Computed values

When a Mn dopant on a B site in c-boron nitride (charge +2, spin 1, about Td symmetry, nucleus: B with 4 N at 1.55 to 1.56 Å, 5.13 Å from the atom with the most spin, mean of 12 alike) is calculated with r2SCAN on HSE06 geometries (remark: in a test radical the isotropic part was over 25% off the all-electron value), the isotropic ¹¹B hyperfine coupling a is 0.37 MHz and the axial ¹¹B hyperfine coupling b (A∥ = a + 2b) is 0.14 MHz.